Hf0.5Zr0.5O2, tetragonal, S.G. P42/nmc, cation sites 6.25% Si and 6.25% Ce (zero external stress, random alloy modelled by one Hf14Zr14Si2Ce2O64 SQS) was studied in r2SCAN+rVV10 (remark: the tetragonal cell is distorted, and is tetragonal only on average; the cell is held, and may deform if free), where its effective frequency of the polar lattice vibrations equals 238 cm-1. wurtzite GaN with Zn on 25% of the cation sites and Sn on 25% of the cation sites (stress-free, one quasi-random Ga24Zn12Sn12N48 cell) was studied in r2SCAN+rVV10 (remark: the gap is narrow, which makes responses unsure), where its effective IR-active phonon frequency for E ⊥ c equals 492 cm-1 and its effective polar phonon frequency along c equals 475 cm-1.